Calculated properties

When Si: the Si(001) surface with 1 Cl, 3 Ge and 2 Si added, structure b0c25b is calculated with PBEsol, the E_rel (start = 0) is -1.05 eV.